Calculated properties

According to transition-state theory on PBEsol, an isolated Al adatom at the B-type step (triangular microfacet) on Pd(111) (remark: the same calculation in r2SCAN+rVV10 missed its lab check on barriers; the adatom is metastable, as it's lower once it enters or rearranges the surface; the program warned about an electronic state; the prefactor is assumed, and may be tenfold off; only a scale, as the barrier is under 3 kT) has a step-edge exchange rate per path for adatom descent at 250 °C of 3.3e+11 s⁻¹ and a step-edge exchange rate per path for adatom descent at 400 °C of 5.8e+11 s⁻¹.
At the transition-state theory on RPBE with PBEsol's prefactor level, Fe adatom at a close-packed V(110) step (remark: the same calculation in r2SCAN+rVV10 missed its lab check on barriers; the adatom is metastable, as it's lower once it enters or rearranges the surface; functionals disagree on its spin; the prefactor is assumed, and may be tenfold off) shows a step-edge exchange rate per path for adatom descent at 25 °C of 1.5e+09 s⁻¹, a step-edge exchange rate per path for adatom descent at 100 °C of 7.2e+09 s⁻¹, a step-edge exchange rate per path for adatom descent at 250 °C of 4.2e+10 s⁻¹ and a step-edge exchange rate per path for adatom descent at 400 °C of 1.1e+11 s⁻¹.